ordered TaAs0.5P0.5(0 1 0) surface [Imm2], 5.1 Å thick by DFT (PBE) (remark: doubtful: it includes the strain energy of another functional's geometry) => surface energy 2.58 J/m2
SnPt2S2Te3Se, sheet by DFT-LDA (remark: doubtful) => electron affinity 4.35 eV
pyrite-type IrO2(0 0 1) surface, 12.2 Å thick by revPBE => density of states within about 0.2 eV of the Fermi level 0.763 states/eV per atom
Sr2ZrTiO6(1 0 0) surface [I4/m], 8.5 Å thick by DFT (PBEsol) => electron affinity 2.90 eV
Co2P(0 0 1) surface [Pnma], 13.1 Å thick by DFT (PBEsol) => mean distance to the nearest neighbour 2.168 Å, distance between the film's outermost nuclei 11.58 Å, shortest distance between two atoms 2.123 Å
WMoS2Te2 [Pm], Sb substituting for S (site 4 of 4), 25% Sb by PBE+D3(BJ) (remark: doubtful) => lattice constant c 12.78 Å
anti-CdI2-type Ti2O(10-10) surface, 15.5 Å thick by DFT-LDA (remark: doubtful: it includes the strain energy of another functional's geometry) => surface energy 3.02 J/m2
Ti3CN2 [Immm], (001) surface, 9.1 Å film by WC => density of states within about 0.2 eV of the Fermi level 0.494 states/eV per atom
Pt2Si [I4/mmm], neutral Si-on-Pt antisite, 24-atom cell, Si-rich by MACE-MPA-0 (machine-learned potential) (remark: doubtful) => formation energy 1.03 eV
Sn2PbS3 [P-3m1], (10-10) surface, 14.5 Å film by HSEsol => calculated smallest direct gap 1.171 eV
VNbC2 [P-6m2], neutral Nb-on-V antisite, 36-atom cell, from the pure elements by r2SCAN meta-GGA (remark: doubtful: it includes the strain energy of another functional's geometry) => formation energy 0.18 eV
Cd4Hg2SSe5 [P3m1], Cl_Se (site 5 of 5), 1 in every 15 substituted by r2SCAN meta-GGA => substitution energy -0.07 eV
NbCo2Al(1 1 0) surface [P4/mmm], 7.9 Å thick by MACE-MPA-0 (machine-learned potential) => surface energy 2.08 J/m2
ScTi2Ru3 [P-3m1] by DFT (PBEsol) => resistivity times mean free path, ρλ (along c) 11.98 10⁻¹⁶ Ω m², energy of mixing from ScRu and TiRu in the Pm-3m structure -11.74 meV/atom
SnPbGe2Si2 [Cm] by r2SCAN meta-GGA => density of states within about 0.4 eV of the Fermi level 0.053 states/eV per atom, energy of mixing from SnGeSi and PbGeSi in the Cm structure 6.833 meV/atom
Cu2InAlO4 [P-3m1], Vac_Cu (q = 0), supercell size: 32 atoms, reference: pure elements by MACE-MPA-0+D3(BJ) (machine-learned potential) => formation energy 0.99 eV